Computed values

formula	symmetry	theory	remark	excess enthalpy over a mechanical mixture of R-3c RhF3 and R-3c AlF3 [meV atom⁻¹]
AlRhF6	R-3	DFT (LDA)	doubtful: it includes the strain energy of another functional's geometry	54.80